{"formula": "KHgBe2F8", "sg": "C2/m", "xc": "r2SCAN shifted to the HSE06 gap", "refractive index at 589 nm (at 16° from c)": 0.77, "refractive index at 589 nm (at 12° from b)": 0.94, "refractive index at 589 nm (at 18° from a)": 1.67}
{"formula": "tetragonal ZnGa2Te4", "sg": "P-42m", "xc": "r2SCAN shifted to the HSE06 gap + spin-orbit coupling", "refractive index at 589 nm (across c)": 3.49, "refractive index at 589 nm (along c)": 3.54}
{"formula": "Gd(CN2)Cl", "sg": "P21/m", "xc": "r2SCAN shifted to the HSE06 gap", "refractive index at 589 nm (at 19° from c)": 1.93, "refractive index at 589 nm (along b)": 1.94, "refractive index at 589 nm (at 10° from a)": 2.38}
{"formula": "Ba2EuBiO6", "sg": "P-1", "xc": "r2SCAN shifted to the HSE06 gap", "refractive index at 589 nm (at 19° from a)": 1.98, "refractive index at 589 nm (at 50° from b)": 2.00, "refractive index at 589 nm (at 25° from c)": 2.00}
{"formula": "monoclinic Na3Y2ScS6", "sg": "C2/m", "xc": "r2SCAN shifted to the HSE06 gap", "refractive index at 589 nm (perpendicular to the ab plane)": 2.25, "refractive index at 589 nm (along b)": 2.40, "refractive index at 589 nm (along a)": 2.40}
{"formula": "MgCdS2", "sg": "Pmn21", "xc": "r2SCAN shifted to the HSE06 gap", "refractive index at 589 nm (along a)": 2.30, "refractive index at 589 nm (along b)": 2.40, "refractive index at 589 nm (along c)": 2.40}
{"formula": "C8H10BLiO10", "sg": "P-1", "xc": "r2SCAN+rVV10 shifted to the HSE06 gap", "refractive index at 589 nm (at 26° from c)": 1.49, "refractive index at 589 nm (at 58° from b)": 1.50, "refractive index at 589 nm (at 35° from a)": 1.68}
{"formula": "tetragonal Li4NpS5", "sg": "I4/m", "xc": "r2SCAN shifted to the HSE06 gap", "refractive index at 589 nm (across c)": 3.51, "refractive index at 589 nm (along c)": 2.05}
{"formula": "Tl4VCl7", "sg": "C2/m", "xc": "r2SCAN+U+rVV10 shifted to the HSE06 gap", "refractive index at 589 nm (along b)": 2.07, "refractive index at 589 nm (at 10° from c)": 2.12, "refractive index at 589 nm (nearly perpendicular to the bc plane)": 2.25}
{"formula": "triclinic CsLiPb2Cl6", "sg": "P1", "xc": "r2SCAN shifted to the HSE06 gap + spin-orbit coupling", "refractive index at 589 nm (at 26° from b)": 1.97, "refractive index at 589 nm (at 34° from a)": 2.03, "refractive index at 589 nm (at 38° from c)": 2.12}
{"formula": "KMnCl3", "sg": "Pnma", "xc": "r2SCAN+U shifted to the HSE06 gap", "refractive index at 589 nm (along a)": 1.75, "refractive index at 589 nm (along b)": 1.76, "refractive index at 589 nm (along c)": 1.75}
{"formula": "monoclinic Hg3VTe2F6", "sg": "C2/m", "xc": "r2SCAN+U shifted to the HSE06 gap", "refractive index at 589 nm (at 35° from a)": 2.12, "refractive index at 589 nm (along b)": 2.26, "refractive index at 589 nm (at 46° from c)": 2.38}
{"formula": "TaC2H6SeCl5", "sg": "Cmc21", "xc": "r2SCAN+rVV10 shifted to the HSE06 gap", "refractive index at 589 nm (along a)": 2.03, "refractive index at 589 nm (along b)": 1.95, "refractive index at 589 nm (along c)": 2.00}
{"formula": "Ge(NH2)2F2", "sg": "C2/m", "xc": "r2SCAN+rVV10 shifted to the HSE06 gap", "refractive index at 589 nm (nearly perpendicular to the ab plane)": 1.62, "refractive index at 589 nm (at 3° from a)": 1.63, "refractive index at 589 nm (along b)": 1.69}
{"formula": "trigonal Tl2HfF6", "sg": "P-3m1", "xc": "r2SCAN shifted to the HSE06 gap", "refractive index at 589 nm (across c)": 1.77, "refractive index at 589 nm (along c)": 1.74}
{"formula": "tetragonal NaFeBr4", "sg": "P-42c", "xc": "r2SCAN+U+rVV10 shifted to the HSE06 gap", "refractive index at 589 nm (across c)": 1.88, "refractive index at 589 nm (along c)": 1.86}
{"formula": "monoclinic K2Pu2ZrSe6", "sg": "C2/m", "xc": "r2SCAN+rVV10 shifted to the HSE06 gap", "refractive index at 589 nm (nearly perpendicular to the ab plane)": 2.23, "refractive index at 589 nm (at 4° from a)": 2.79, "refractive index at 589 nm (along b)": 2.89}
{"formula": "tetragonal SrSmAlO4", "sg": "I4mm", "xc": "r2SCAN shifted to the HSE06 gap", "refractive index at 589 nm (across c)": 1.94, "refractive index at 589 nm (along c)": 1.97}
{"formula": "triclinic Te3Br", "sg": "P-1", "xc": "r2SCAN+rVV10 shifted to the HSE06 gap", "refractive index at 589 nm (at 19° from c)": 3.97, "refractive index at 589 nm (at 29° from a)": 5.10, "refractive index at 589 nm (at 44° from b)": 5.64}
{"formula": "rhombohedral Na7US6", "sg": "R3", "xc": "r2SCAN shifted to the HSE06 gap", "refractive index at 589 nm (across c)": 2.11, "refractive index at 589 nm (along c)": 2.08}
{"formula": "monoclinic MgZn2TeO6", "sg": "C2/c", "xc": "r2SCAN shifted to the HSE06 gap", "refractive index at 589 nm (along a)": 1.89, "refractive index at 589 nm (along b)": 1.89, "refractive index at 589 nm (perpendicular to the ab plane)": 1.90}
{"formula": "Bi2(SO4)3", "sg": "C2/c", "xc": "r2SCAN shifted to the HSE06 gap", "refractive index at 589 nm (at 37° from c)": 1.79, "refractive index at 589 nm (along b)": 1.81, "refractive index at 589 nm (at 48° from a)": 1.85}
{"formula": "tetragonal BiNiRhO6", "sg": "P42nm", "xc": "r2SCAN+U shifted to the HSE06 gap", "refractive index at 589 nm (across c)": 2.78, "refractive index at 589 nm (along c)": 3.99}
{"formula": "monoclinic LiCdPuO5", "sg": "C2/c", "xc": "r2SCAN shifted to the HSE06 gap", "refractive index at 589 nm (at 3° from a)": 2.28, "refractive index at 589 nm (along b)": 2.29, "refractive index at 589 nm (nearly perpendicular to the ab plane)": 2.33}
{"formula": "monoclinic K3YAc2O6", "sg": "C2/m", "xc": "r2SCAN shifted to the HSE06 gap", "refractive index at 589 nm (perpendicular to the ab plane)": 1.80, "refractive index at 589 nm (along a)": 1.88, "refractive index at 589 nm (along b)": 1.88}
{"formula": "monoclinic C13H14Cl2N2Pb", "sg": "P21/m", "xc": "r2SCAN+rVV10 shifted to the HSE06 gap", "refractive index at 589 nm (at 16° from a)": 1.78, "refractive index at 589 nm (along b)": 1.89, "refractive index at 589 nm (at 28° from c)": 1.94}
{"formula": "orthorhombic La2Si4CN6", "sg": "Pnma", "xc": "r2SCAN shifted to the HSE06 gap", "refractive index at 589 nm (along a)": 2.37, "refractive index at 589 nm (along b)": 2.38, "refractive index at 589 nm (along c)": 2.43}
{"formula": "trigonal Tl2Sn2Si2O7", "sg": "P-3m1", "xc": "r2SCAN shifted to the HSE06 gap", "refractive index at 589 nm (across c)": 2.21, "refractive index at 589 nm (along c)": 2.10}
{"formula": "trigonal CsTlCaCl6", "sg": "P312", "xc": "r2SCAN+rVV10 shifted to the HSE06 gap", "refractive index at 589 nm (across c)": 1.74, "refractive index at 589 nm (along c)": 1.72}
{"formula": "monoclinic Tl3Mn2PaSe6", "sg": "C2/m", "xc": "r2SCAN+rVV10 shifted to the HSE06 gap", "refractive index at 589 nm (nearly perpendicular to the ab plane)": 3.84, "refractive index at 589 nm (along b)": 3.87, "refractive index at 589 nm (at 8° from a)": 3.87}
{"formula": "triclinic C2H8Br3CuNO", "sg": "P-1", "xc": "r2SCAN+rVV10 shifted to the HSE06 gap", "refractive index at 589 nm (at 31° from b)": 1.70, "refractive index at 589 nm (at 54° from a)": 2.08, "refractive index at 589 nm (at 35° from c)": 2.27}
{"formula": "Sn3(PO4)2", "sg": "P21/c", "xc": "r2SCAN shifted to the HSE06 gap", "refractive index at 589 nm (at 28° from c)": 1.85, "refractive index at 589 nm (along b)": 1.87, "refractive index at 589 nm (at 31° from a)": 1.91}